First-principles data

compound  symmetry  theory  result
Mg2GaVO6  R3  r2SCAN  nearest neighbours (V–O) 1.75 Å; nearest neighbours (Ga–O) 1.84 Å; nearest neighbours (Mg–O) 2.00 Å
ordered RbAsSe$_{1.5}$S$_{0.5}$  P1  r2SCAN+rVV10  nearest neighbours (As–S) 2.17 Å; nearest neighbours (As–Se) 2.36 Å; nearest neighbours (Rb–S) 3.28 Å